Calculated properties

We ran r2SCAN+rVV10 on C₂₄H₂₈B₂N₄Ni (P1̄) and found that its nearest neighbours (H–C) is 1.08 Å, its nearest neighbours (N–C) is 1.34 Å, its nearest neighbours (B–C) is 1.62 Å and its nearest neighbours (N–Ni) is 1.88 Å.
We ran r²SCAN on HfNb₃Fe₈ (P3m1) and found that its nearest neighbours (Fe–Fe) is 2.43 Å, its nearest neighbours (Nb–Fe) is 2.79 Å and its nearest neighbours (Hf–Fe) is 2.87 Å.
When AlZr₄S₈ (F4̄3m) is calculated with r²SCAN, the nearest neighbours (Al–S) is 2.29 Å and the nearest neighbours (Zr–S) is 2.52 Å.
We ran r²SCAN on Y2NiIr4P3 (P-4m2) and found that its nearest neighbours (Ir–P) is 2.25 Å, its nearest neighbours (Ni–Ir) is 2.38 Å and its nearest neighbours (Y–Ir) is 3.06 Å.
When Fe₄Co₃ (R3m) is calculated with r²SCAN, the nearest neighbours (Fe–Co) is 2.44 Å, the nearest neighbours (Co–Co) is 2.45 Å and the nearest neighbours (Fe–Fe) is 2.45 Å.
When CaPtSi (P213) is calculated with r²SCAN, the nearest neighbours (Pt–Si) is 2.31 Å and the nearest neighbours (Ca–Pt) is 3.17 Å.
When Sr₈PtBi₅ (I4̄) is calculated with r2SCAN+rVV10, the nearest neighbours (Sr–Pt) is 3.18 Å and the nearest neighbours (Sr–Bi) is 3.32 Å.
When Rh₅IrAl₆ (Cmmm) is calculated with r²SCAN, the nearest neighbours (Ir–Al) is 2.58 Å and the nearest neighbours (Rh–Al) is 2.58 Å.
When LaRuAs₂ (I4/mmm) is calculated with r²SCAN, the nearest neighbours (Ru–As) is 2.44 Å, the nearest neighbours (As–As) is 2.94 Å and the nearest neighbours (La–As) is 3.06 Å.
When Ag₃RhCl₂F₆ (C2/m) is calculated with r²SCAN, the nearest neighbours (Rh–F) is 1.90 Å, the nearest neighbours (Ag–Cl) is 2.45 Å and the nearest neighbours (Ag–F) is 2.45 Å.
We ran r2SCAN+rVV10 on BaPdSnSb (Cmcm) and found that its nearest neighbours (Pd–Sb) is 2.64 Å, its nearest neighbours (Pd–Sn) is 2.71 Å and its nearest neighbours (Ba–Sb) is 3.59 Å.
We ran r²SCAN on Sc₃PdSn₃ (C2/m) and found that its nearest neighbours (Pd–Sn) is 2.61 Å and its nearest neighbours (Sc–Sn) is 2.90 Å.
When Y₁₁Pt₄Zn₉ (Cmmm) is calculated with r²SCAN, the nearest neighbours (Y–Pt) is 2.83 Å, the nearest neighbours (Pt–Zn) is 2.88 Å, the nearest neighbours (Zn–Zn) is 2.94 Å and the nearest neighbours (Y–Zn) is 3.03 Å.
When C₄H₈Cl₂NpO₃ (C2/c) is calculated with r2SCAN+rVV10, the nearest neighbours (H–C) is 1.09 Å, the nearest neighbours (C–O) is 1.47 Å, the nearest neighbours (Np–O) is 1.75 Å and the nearest neighbours (Np–Cl) is 2.74 Å.
We ran r2SCAN+rVV10 on LiTl₃Th₂Te₆ (C2/m) and found that its nearest neighbours (Th–Te) is 3.12 Å, its nearest neighbours (Li–Te) is 3.13 Å and its nearest neighbours (Tl–Te) is 3.42 Å.
When Na₂FeTcF₈ (Cmmm) is calculated with r2SCAN+U, the nearest neighbours (Fe–F) is 1.89 Å, the nearest neighbours (Tc–F) is 1.93 Å and the nearest neighbours (Na–F) is 2.22 Å.
We ran r2SCAN+U on Li₂Mg₃MnO₆ (C2/m) and found that its nearest neighbours (Mn–O) is 1.92 Å, its nearest neighbours (Mg–O) is 2.01 Å and its nearest neighbours (Li–O) is 2.06 Å.
We ran r2SCAN+U on Cs₄UBr₇ (C2/m) and found that its nearest neighbours (U–Br) is 2.88 Å and its nearest neighbours (Cs–Br) is 3.52 Å.
When Tl₃CeBi₃Se₈ (R3̄m) is calculated with r2SCAN+rVV10, the nearest neighbours (Ce–Se) is 2.88 Å, the nearest neighbours (Bi–Se) is 2.94 Å and the nearest neighbours (Tl–Se) is 3.23 Å.
We ran r2SCAN+rVV10 on LiBNH5 (Pbca) and found that its nearest neighbours (N–H) is 1.02 Å, its nearest neighbours (B–H) is 1.23 Å and its nearest neighbours (Li–H) is 1.96 Å.
We ran r²SCAN on MgRh₂Bi (P4/mmm) and found that its nearest neighbours (Mg–Rh) is 2.81 Å and its nearest neighbours (Rh–Bi) is 2.81 Å.
We ran r²SCAN on Rh₂NbGa (P4/mmm) and found that its nearest neighbours (Rh–Ga) is 2.58 Å and its nearest neighbours (Rh–Nb) is 2.80 Å.
When MgCoAs₂O₇ (P2₁/c) is calculated with r2SCAN+U, the nearest neighbours (As–O) is 1.65 Å, the nearest neighbours (Co–O) is 1.98 Å and the nearest neighbours (Mg–O) is 2.05 Å.
When BiSc4N2S (P-6m2) is calculated with r²SCAN, the nearest neighbours (Sc–N) is 2.25 Å, the nearest neighbours (Sc–S) is 2.61 Å and the nearest neighbours (Bi–Sc) is 3.12 Å.
When Mg2Ga (P-62m) is calculated with r²SCAN, the nearest neighbours (Mg–Ga) is 2.75 Å.
When Sc₅Sb (Cmmm) is calculated with r²SCAN, the nearest neighbours (Sc–Sb) is 3.13 Å and the nearest neighbours (Sc–Sc) is 3.13 Å.
When Cu₂GeS₃ (Fdd2) is calculated with r²SCAN, the nearest neighbours (Ge–S) is 2.21 Å and the nearest neighbours (Cu–S) is 2.27 Å.
We ran r2SCAN+rVV10 on C₁₁H₁₃ON₄Cl (P1) and found that its nearest neighbours (H–O) is 1.00 Å, its nearest neighbours (H–N) is 1.02 Å, its nearest neighbours (C–H) is 1.08 Å, its nearest neighbours (N–N) is 1.31 Å, its nearest neighbours (C–N) is 1.36 Å and its nearest neighbours (C–C) is 1.37 Å.
When MgInTe₂ (R3̄m) is calculated with r2SCAN+rVV10, the nearest neighbours (Mg–Te) is 2.97 Å and the nearest neighbours (In–Te) is 3.10 Å.
We ran r2SCAN+rVV10 on K₂N₃ (Fdd2) and found that its nearest neighbours (N–N) is 1.18 Å and its nearest neighbours (K–N) is 2.80 Å.
When C₂₀H₁₈CdN₂O₁₀ (P1̄) is calculated with r2SCAN+rVV10, the nearest neighbours (H–O) is 0.99 Å, the nearest neighbours (N–H) is 1.05 Å, the nearest neighbours (H–C) is 1.08 Å, the nearest neighbours (C–O) is 1.24 Å, the nearest neighbours (C–C) is 1.37 Å and the nearest neighbours (Cd–O) is 2.26 Å.
We ran r²SCAN on Tl2CrPaS4 (P2/m) and found that its nearest neighbours (Cr–S) is 2.55 Å, its nearest neighbours (Pa–S) is 2.70 Å and its nearest neighbours (Tl–S) is 3.18 Å.